Computed values

Compound, Space group, System, Method, Remark, Energy relative to the P63mc ordering [meV per atom]
ZrSiC2, P3m1, P3m1 order with 25% unlike pairs, DFT (PBEsol), -, -38.80
TiSiC2, P3m1, P3m1 order with 12% unlike pairs, revPBE, doubtful: it includes the strain energy of another functional's geometry, -55.45
WAsBr, "P6̄m2, No. 187", -, MS2, doubtful: it includes the strain energy of another functional's geometry, 159.9
WSeTe, "P6̄m2, No. 187", -, PET-OMat-S+D3(BJ) (machine-learned potential), -, 0.379
Ga₂AlN₃, "P3m1, No. 156", P3m1 order with 33% unlike pairs, PW91, doubtful: it includes the strain energy of another functional's geometry, -0.049
ordered ZnS₀.₅Se₀.₅, "P3m1, No. 156", P3m1 order with 25% unlike pairs, DFT (PBE), -, -0.242
ordered Mg₀.₅Cd₀.₅Se, "P3m1, No. 156", P3m1 order with 12% unlike pairs, PET-OMat-S (machine-learned potential), -, -1.033
TaSiC₂, "P3m1, No. 156", P3m1 order with 25% unlike pairs, TPSS, doubtful: it includes the strain energy of another functional's geometry, -84.46